Simulation summary

1. anatase (titania), Cu on the Ti site (Cu_Ti), charge +1, spin 2, about Cs symmetry, nucleus: Ti with 6 O at 1.84 to 2.28 Å, 3.32 Å from the atom with the most spin: r2SCAN on HSE06 geometries (remark: not checked against measurements; a lower, rearranged state exists) ⁴⁷Ti quadrupolar coupling constant 38.5 MHz